Calculated properties

rhombohedral Sr2BiIn3O8 in R3m
functional: r2SCAN
rms displacement along one axis at 0 K (Sr): 0.040 Å
rms displacement along one axis at 0 K (Bi): 0.032 Å
rms displacement along one axis at 0 K (In): 0.035 Å
rms displacement along one axis at 0 K (O): 0.058 Å